DFT results

Q: What does HSE06 (relaxed in HSE06) give for H interstitial in amorphous InGaZnO₄ (cooling rate 270 K/ps) (Δμ = 0 relative to ½H₂, EF = CBM, sample 1 with 168 atoms) (remark: a learned potential made the glass; not checked against measurements)?
A: The formation energy of the most favorable site in the +1 charge state is -0.91 eV, the lowest formation energy over sites at charge -1, considering only hydride configurations at -1 is 0.52 eV and the formation energy at the energetically preferred site for a hydroxyl beside a pair of trapped electrons, net charge -1 is 0.18 eV.

Task: estimate the r2SCAN-D4//ωB97X-D3(BJ) result for the dissociation of an isolated SiFI₂ molecule into SiFI and I⁻ upon capture of a free electron (remark: not checked against measurements).
Answer: thermodynamic threshold energy at 0 K -1.30 eV

Q: What does r2SCAN+rVV10 give for Sr adatom on porous free-standing graphene lacking one six-atom ring, with 6 in-plane N atoms taking the place of the rim atoms (remark: this method missed its lab check)?
A: The −ΔE_ads at the most stable site, relative to the free atom is 7.91 eV, the E_f at the lowest-energy site (μ_Sr = bulk Sr) is -5.93 eV and the ΔE_min (ref. adatom on pristine sheet) is -6.66 eV.

Q: What does r2SCAN+rVV10 give for the reaction SiH(NMe2)3 → SiH(NMe2)2* + NMe2* (SiH(NMe2)3 = tris(dimethylamino)silane) at a full inhibitor layer of butanethiol (bound by BuSH → C4H9* + S* + ½ H2; 2.7 per nm²) on bare W(110) slab (1.48 nm² periodic slab model) (remark: not checked against measurements; an unconfirmed saddle; the inhibitors move aside, over an unknown barrier)?
A: The transition-state level, with the zero of energy at the separated reactants is 1.78 eV, the ΔE‡ (from the adsorbed state) is 2.66 eV and the shift of the transition-state energy by the inhibitor, inhibited less uninhibited surface, each at its best site is 3.87 eV.

Q: What does r2SCAN+rVV10 give for the reaction MoCl5 → MoCl4* + Cl* at a full inhibitor layer of 1,2,4-triazole (bound by triazole → C2H3N3*; 2.6 per nm²), less one molecule per cell, on bare Mo(110) slab (1.54 nm² periodic slab model) (remark: not checked against measurements)?
A: The ΔE_rxn (separated reactants → adsorbed products) is -7.42 eV.

Task: estimate the r²SCAN result for the Si-terminated fluorite CoSi2(111) / CsCl-type RhAl(110) junction (listed from the bottom up, strained by up to 2%, each crystal's close-packed rows turned from the last one's by 9°) (remark: this method missed its lab check; an idealized interface).
Answer: adhesion energy of RhAl on CoSi₂ 2.60 J m-2

Task: estimate the ωB97X-D3(BJ) result for gaseous Zn(iPr)2 (name: diisopropylzinc).
Answer: Zn–C interatomic distance (central atom to ligand) 1.965 Å and C–Zn–C angle 180 deg

Task: estimate the r²SCAN result for Au at an Ni site in a-Ni₅₀Zr₅₀ (mean of the per-site values) (remark: this method missed its lab check; a learned potential made the glass; only 1 site gave a value; sites were chosen for an easy hop of the host's atom).
Answer: vacancy-mechanism activation energy referenced to Ni self-diffusion, ΔEm − Eb with Eb positive for attraction -0.09 eV

Q: What does PBE0-D3(BJ)//ωB97X-D3(BJ) give for the gas-phase dissociative electron attachment e⁻ + CF3CH=CHF → CHFCHCF2⁻ + F (parent molecule: (E)-1,3,3,3-tetrafluoropropene) (remark: not checked against measurements)?
A: The thermodynamic threshold energy at 0 K is 4.12 eV.

Task: estimate the one-shot HSE06 on r2SCAN+rVV10 orbitals and geometries result for an unsupported 8-cation-layer Hf₀.₅Zr₀.₅O₂ (011) slab cleaved from the monoclinic P21/c phase (interleaved Hf and Zr planes, each face modified by 3 replacement(s) of one O with 2 F per 38 Å² cell) (remark: not checked against measurements; the k-mesh can miss a band edge).
Answer: depth of the valence band maximum below the higher of the two surface vacuum levels 10.58 eV, ionization energy of the surface with the lower vacuum level 10.52 eV, EA (higher-vacuum-level surface) 4.80 eV, E_vac − E_CBM on the side where the vacuum level is lower 4.74 eV and calculated band gap Eg (counting any surface states) 5.78 eV

Task: estimate the transition-state theory with Eckart tunneling on PBE0-D3(BJ)//ωB97X-D3(BJ) result for the gas-phase addition reaction of MoOF₄ with H₂O giving Mo(OH)₂F₄ (remark: not checked against measurements; may be far slower at low pressure).
Answer: log10 k at 100 °C (high-pressure limit, k in cm³ molecule⁻¹ s⁻¹) -26.8, log10 k at 200 °C (high-pressure limit, k in cm³ molecule⁻¹ s⁻¹) -24.1, log10 k at 300 °C (high-pressure limit, k in cm³ molecule⁻¹ s⁻¹) -22.2 and log10 k at 400 °C (high-pressure limit, k in cm³ molecule⁻¹ s⁻¹) -20.8

Task: estimate the PBEsol on HSE06 geometries result for a phosphorus substitutional on silicon paired with a vacant nitrogen site in β-silicon nitride [P6₃/m] (charge +1, spin 1/2, on the N site with 3 Si at a mean 1.74 Å, about C1 symmetry, nucleus: Si with 3 N at 1.73 to 1.75 Å, 2.96 Å from the atom with the most spin) (remark: this charge is never the stable one).
Answer: integrated spin magnetization in the atom's Voronoi volume 0.179 electrons

Q: What does RPBE give for SiH2 adsorbed on Ir(111), with a quarter layer of O in fcc hollows (2×2) (coverage 0.98 per nm², intact) (remark: not checked against measurements; at best metastable, as a reacted form is lower in r2SCAN+rVV10; a bond of the surface opens)?
A: The E_slab+ads − E_slab − E_ads,free is -3.72 eV.

Task: estimate the r2SCAN+rVV10 result for a free-standing (112) film of 8 cation layers cut from tetragonal (P42/nmc) HfO2 (indexed on a 3.6 × 3.6 × 5.2 Å cell, with 2 H2O taken up on each face per 36 Å² cell) (remark: not checked against measurements; it may have no barrier to the lower form; sensitive to the arrangement of H; only metastable; the k-mesh can miss a band edge).
Answer: average ionization potential of the two surfaces 5.79 eV, EA (average of both surfaces) 1.26 eV and calculated band gap Eg (counting any surface states) 4.53 eV

Q: What does B3LYP-D4/C-PCM give for the first transition state for HF-assisted hydrolysis of the Si–O bond in Si(OSiH₃)(OH)₂-OSiH₃ (SiO₂ cluster model) in aqueous solution (3 further explicit waters, etchant at 1 mol/L, associative path; at this point: Si-O forms)?
A: The silicon–oxygen separation along the bond to the leaving group is 1.637 Å, the imaginary-mode frequency νi (magnitude) is 123 1/cm, the forming Si–O bond distance is 2.289 Å and the ∠(incoming group···central atom–leaving group) is 80 deg.

Task: estimate the r²SCAN result for Se-doped GaN (P63mc, 2.78% of N sites substituted, 1.2×10²¹ cm⁻³) (periodic dopants in charge state q = 0, undoped lattice parameters from r2SCAN, w/o SOC) (remark: not checked against measurements).
Answer: Fermi level relative to the conduction band minimum in the rigid-band model of the undoped host with the same number of electrons 1.338 eV and DOS(EF) of the pristine host under equivalent rigid-band electron doping 2e+21 per eV per cm³

Task: estimate the a collision-limit estimate on CCSD(T)//PBE0-D3(BJ) result for the gas-phase reaction HfCl3(OEt) → HfCl3 + OEt (remark: not checked against measurements).
Answer: log10(k∞,max/s⁻¹) at 200 °C -39.3, log10(k∞,max/s⁻¹) at 300 °C -29.1 and log10(k∞,max/s⁻¹) at 400 °C -21.9

Q: What does transition-state theory on rev-vdW-DF2//r2SCAN+rVV10 give for bis(ethylbenzene)molybdenum adsorbed on a full inhibitor layer of bis(dimethylamino)dimethylsilane (bound by SiMe2(NMe2)2 → SiC4H12N* + C2H6N*; 1.1 per nm²), less one molecule per cell, on bare TiN(100) (1.78 nm² cell) (remark: not checked against measurements; a structure isn't fully relaxed; with estimated vibrations)?
A: The Arrhenius activation energy Ea,des for desorption of the intact molecule, T = 250 °C is 0.71 eV, the log10 of the rate coefficient for molecular desorption in s⁻¹ at 150 °C is 10.3, the log10 of the rate coefficient for molecular desorption in s⁻¹ at 250 °C is 11.9 and the log10 of the rate coefficient for molecular desorption in s⁻¹ at 350 °C is 13.0.

Q: What does scalar-relativistic r2SCAN give for the isolated neutral He–W diatomic system (lowest state found, positive when the dipole vector (− to +) points toward W)?
A: The permanent dipole moment (PDM) at R = 0.35 Å is 0.75 D, the permanent dipole moment (PDM) at R = 0.4 Å is 0.90 D, the permanent dipole moment (PDM) at R = 0.45 Å is 1.05 D, the permanent dipole moment (PDM) at R = 0.5 Å is 1.20 D, the permanent dipole moment (PDM) at R = 0.6 Å is 1.04 D and the permanent dipole moment (PDM) at R = 0.7 Å is 1.21 D.

Q: What does HSE06 give for Pt on Si's site next to interstitial F in diamond cubic Si [Fd-3m] (charge 0, spin 1/2, about Cs symmetry, nucleus: F with 2 Si at 1.72 to 1.85 Å, part of the defect, 3.04 Å from the atom with the most spin) (remark: sensitive to the k-mesh; rough, as it's sensitive to the k-mesh; in a test radical the isotropic part was over 25% off the all-electron value)?
A: The Fermi contact hyperfine constant for ¹⁹F is -24.3 MHz and the ¹⁹F dipolar hyperfine coupling T (A∥ = A_iso + 2T) is 0.47 MHz.

Task: estimate the PBEsol result for ZrO₂ in the antipolar Pbca structure, dual-substituted on the cation sublattice with 6.25% Y and 6.25% Nb (on a (001) polar-phase template at -2% epitaxial strain, in its own energetically favored orientation, one Zr₂₈Y₂Nb₂O₆₄ quasirandom configuration) (remark: not checked against measurements).
Answer: minimum pseudocubic lattice parameter 4.957 Å, intermediate edge length of the pseudocubic cell 5.156 Å and length of the longest pseudocubic cell edge 5.256 Å

Q: What does r2SCAN+rVV10 with PBEsol's Born charges and ε∞ give for orthorhombic CaZrO3 [Pnma]?
A: The static dielectric constant (at 0 K) is 35.9.

Task: estimate the rev-vdW-DF2 result for cyclo[CH₂CH₂CH₂CH₂CH₂](ads) on Si-terminated MoSi₂(101̄1) (hexagonal phase) (remark: this method missed its lab check).
Answer: chemisorption or physisorption energy (negative if bound) -0.44 eV and formation energy (reference species: CH₄(g), H₂(g)) 3.02 eV

Task: estimate the LC-ωPBE-D3(BJ)/SMD//B3LYP-D4 result for Ge-Si bond breaking by HF(aq) plus H₃O⁺(aq) in SiGe modeled as a Ge(SiH₃)(OH)₂-SiH₃ cluster (1 M pre-complexed etchant, +3 explicit H2O, associative route, alternative to the lowest route found) (remark: this method missed its lab check; ωB97M-V's barriers for Ge and SiGe are far above those from measured etch rates).
Answer: Gibbs free energy barrier at 25 °C (largest rise from the reactants or any preceding minimum) 180.0 kJ mol⁻¹

Task: estimate the r2SCAN-D4/SMD//B3LYP-D4 result for the aqueous-phase reaction of HF with SiH₂(SiH₃)-SiH₃ (Si cluster model) that breaks the Si-Si bond (3 additional explicit water molecules, 1 M etchant, direct pathway without adduct formation) (remark: this method missed its lab check; the change with temperature is unreliable).
Answer: base-10 logarithm of the per-bond Eyring rate in s⁻¹ at 80 °C and an etchant concentration of 1 mol L⁻¹ -3.6

Q: What does r2SCAN+rVV10 give for Co_6 on clean RuO₂(110) (most stable cluster geometry obtained, surface reaction not included) (remark: this method missed its lab check; rests on an intact structure that is metastable against reacting with the surface; the slab's magnetism may be an artefact)?
A: The splitting energy into 4-atom + 2-atom adsorbed clusters is 0.94 eV and the splitting energy into 3-atom + 3-atom adsorbed clusters is 1.28 eV.

Q: What does HISS give for F on O's site in amorphous Ga2O3 (at an O site originally bonded to Ga at 1.85 Å, Ga at 1.85 Å, Ga at 1.96 Å) (remark: a learned potential made the glass; not checked against measurements; one site in one model)?
A: The reaction energy for filling the oxygen vacancy with ½F₂ (charge state 0 → +1, Fermi level at the CBM, negative if favorable) is -3.90 eV and the reaction energy for filling the oxygen vacancy with ½F₂ (charge state +2 → +1, Fermi level at the CBM, negative if favorable) is -6.08 eV.

Q: What does LAK on r2SCAN geometries give for a Zn atom (bonded to 5 O at 2.06 to 2.14 Å) in non-crystalline In-Zn oxide of metal composition In:Zn = 1:3 (non-defective cell, melt-quench realization 4) (remark: such values missed their lab check; a learned potential made the glass)?
A: The ⁶⁷Zn quadrupole coupling constant (C_Q) is 14.8 MHz.

Q: What does r2SCAN+rVV10 with HSE06 band edges give for the zinc interstitial in aluminum antimonide (AlSb) (remark: a lower state may be missing)?
A: The no-phonon line energy for electron trapping by the defect in charge state +1 is 1.15 eV, the relaxation energy for electron capture in charge state +1 is 0.09 eV and the spectral width of the emission at T = 300 K (e⁻ capture, initial q = +1) is 0.16 eV.

Task: estimate the transition-state theory on RPBE//r2SCAN+rVV10 result for the reaction O-Hf(C5H5)(NMe2)2* + H2O → O-Hf(NMe2)2(OH)* + CpH (co-reactant's ligand exchange; following O-H* + HfCp(NMe2)3 → O-Hf(C5H5)(NMe2)2* + HNMe2; the grafted Hf is bonded to one O of the surface) on α-cristobalite SiO2(101) with 4.9 single silanols per nm² (1.63 nm² cell) (remark: r2SCAN+rVV10 missed its lab check on barriers; a higher saddle may lie on the way).
Answer: log10 of the rate coefficient in s⁻¹ for crossing the barrier out of the adsorbed state at 300 °C 5.1 and log10 of the rate coefficient in s⁻¹ for crossing the barrier out of the adsorbed state at 400 °C 6.4

Task: estimate the r2SCAN+rVV10 result for a 5-atom molybdenum cluster supported on monolayer SnS₂ in the 1T phase (remark: this method missed its lab check; reactions weren't searched for, so a lower one may exist).
Answer: ΔE (surface-bond-breaking vs lowest-energy intact configuration) -7.44 eV

Task: estimate the r²SCAN result for an O atom (bonded to 3 In and 1 Zn; 3.37 Å from the defect) at an O vacancy (charge 0; the missing O was bonded to 1 In, 1 Ga and 2 Zn; nearest metals In at 1.5 Å, Ga at 1.8 Å, Zn at 1.8 Å, Zn at 2.8 Å and Ga at 3.7 Å) in a-InGaZnO (In:Ga:Zn = 2:1:1) (remark: such values missed their lab check; a learned potential made the glass).
Answer: C_Q (e²qQ/h) of ¹⁷O 1.85 MHz and quadrupolar asymmetry 0.64